formula; symmetry; system; method; remark; smallest-magnitude principal value of the ¹¹⁹Sn hyperfine tensor [MHz]; intermediate-magnitude principal value of the ¹¹⁹Sn hyperfine tensor [MHz]; tin-119 hyperfine tensor eigenvalue with the largest absolute value [MHz]
cassiterite (O₂Sn); -; Mg-on-Sn substitution (Mg_Sn), charge -1, spin 1/2, about Cs symmetry, nucleus: Sn with 6 O at 2.06 to 2.07 Å, 4.82 Å from the atom with the most spin, mean of 2 alike; HSE06; the isotropic part lacks core polarization; 11.7; 13.8; 13.9
InGaZnO4; P2/m; Sn on Ga's site next to a vacancy of Ga, Ga and Zn ordered in rows, charge -1, spin 1/2, about C1 symmetry, nucleus: Sn with 5 O at 1.94 to 2.06 Å, part of the defect, 4.01 Å from the atom with the most spin; HSE06; "this charge is never the stable one; the isotropic part lacks core polarization"; 3.17; 3.62; 4.50